Calculated properties

* Hf(NEtMe)4 adsorbed on Ge(100)-(2×1), with one H on each dimer atom, undissociated, 0.39 molecules/nm²: r²SCAN+rVV10 (remark: not checked against measurements) electronic adsorption energy ΔE_ads, exothermic negative -0.76 eV
* amorphous HfO2 with 6.7 OH per nm², HfCl4 adsorbed on a full inhibitor layer of trimethoxy(phenyl)silane (bound by SiPh(OMe)3 + H* → SiC8H11O2* + CH4O; 2.5 per nm²), 1.19 nm² cell: transition-state theory on ωB97M-V//r²SCAN+rVV10 (remark: not checked against measurements; one patch of a glass that a learned potential made; with estimated vibrations) Arrhenius activation energy for molecular desorption (250 °C) 1.13 eV, lg(k_des/s⁻¹), molecular desorption, T = 150 °C 5.2, lg(k_des/s⁻¹), molecular desorption, T = 250 °C 7.8, lg(k_des/s⁻¹), molecular desorption, T = 350 °C 9.5
* AlMe2(OiPr) adsorbed on bare NiSi(010), in the setting Pnma, whose b is the shortest axis, coverage 0.44 per nm², intact: r²SCAN+rVV10 (remark: the thin slab distorts; the surface is metastable, as it has a lower form; at best metastable, as a reacted form is lower in r2SCAN+rVV10) total Bader charge summed over the adsorbate atoms, net of nuclear charge -0.05 e, adsorption-induced work function change -0.48 eV
* amorphous phase of In-Ga-Zn-O with 1:3:2 cation stoichiometry, Ga atom (neighbours O at 1.80, 1.80 and 1.81 Å; nearest metal Zn at 2.99 Å; 1.82 Å from the defect) at an O vacancy (charge +1; the missing O was bonded to 2 In, 1 Ga and 1 Zn; nearest metals In at 1.7 Å, Ga at 1.8 Å, Zn at 2.6 Å, In at 2.6 Å and Ga at 3.7 Å): LAK on r²SCAN geometries (remark: not checked against measurements; a learned potential made the glass; the isotropic part lacks core polarization; this form is never the stable one in HSE06) A_iso(⁶⁹Ga) 178 MHz, smallest-magnitude principal value of the ⁶⁹Ga hyperfine tensor 142 MHz, intermediate-magnitude principal component of the gallium-69 hyperfine interaction 144 MHz, gallium-69 principal hyperfine parameter A of largest magnitude 247 MHz
* Re3B (space group Cmcm), relaxed using the r2SCAN functional, a the shortest axis and b the longest: PBEsol + Boltzmann transport with a constant relaxation time (remark: the same calculation in r2SCAN missed its lab check on Hall coefficients for a constant mean free path; so anisotropic that a polycrystal's value can lie far from the mean) weak-field ordinary Hall coefficient at 295 K with the magnetic field along the a axis -1.41 ×10⁻¹⁰ m³/C, ordinary RH at 295 K (H ∥ b, low-field limit, negative if electron-like) -0.759 ×10⁻¹⁰ m³/C, low-field ordinary Hall coefficient RH at 295 K for B ∥ c -0.811 ×10⁻¹⁰ m³/C, orientation-averaged normal Hall coefficient at 295 K (low field, negative for n-type conduction) -0.992 ×10⁻¹⁰ m³/C
* amorphous InGaZnO4 of low density (5.24 g/cm³), O atom (neighbours In at 2.07 Å (which has 4 O), In at 2.16 Å (5 O), In at 2.18 Å (6 O); 3.63 Å from the defect) at an O vacancy holding two H (charge 0; as two H on metals; the missing O was bonded to 2 Ga and 2 Zn; nearest metals Ga at 1.8 Å, Zn at 2.1 Å, Ga at 2.7 Å, Zn at 2.7 Å and Zn at 3.6 Å): r²SCAN ΔSCF (remark: not checked against measurements; a learned potential made the glass; includes a lasting rearrangement of the glass) O 1s binding energy relative to the average for oxygen in the defect-free film -0.90 eV
* rock salt GaN with Zn on 6.25% of the cation sites and compensating vacancies on 2.08% of the N sites, stress-free, one quasi-random Ga45Zn3N47 cell: HSE06 on r²SCAN+rVV10 geometries (remark: this method missed its lab check) calculated energy band gap (counting any defect levels) 1.59 eV
* SiF2I(ads) on CoSi2(110) with Co/Si termination: rev-vdW-DF2 (remark: some starts fell apart, so it may be short-lived) q_Bader(ads) -0.06 e, work-function difference between the surface with and without the adsorbate, one adsorbate per 1.21 nm² 0.30 eV, highest harmonic vibrational frequency of the adsorbate 848 1/cm